According to r2SCAN+rVV10, sodium thallium protactinium telluride (NaTl3Pa2Te6) in No. 12 has a formation enthalpy of -0.80 eV per atom.
At the r2SCAN+rVV10 level, strontium lanthanum copper selenide (SrLaCuSe3) in No. 11 shows a formation enthalpy of -1.80 eV per atom.
At the r2SCAN level, Hf5FeRh4 in P4/mmm shows a formation enthalpy of -0.75 eV per atom.
According to r2SCAN+U+rVV10, cesium lithium iron chloride (CsLiFeCl4) in No. 2 has a formation enthalpy of -1.78 eV per atom.
At the r2SCAN level, O7P2Rb4 in No. 194 shows a formation enthalpy of -2.41 eV per atom.
According to r2SCAN, C3EuNa3O9 in No. 40 has a formation enthalpy of -2.05 eV per atom.
At the r2SCAN level, V2MoMn intermetallic in No. 123 shows a formation enthalpy of -0.13 eV per atom.
According to r2SCAN, Al2S2Se2Zn in No. 6 has a formation enthalpy of -1.04 eV per atom.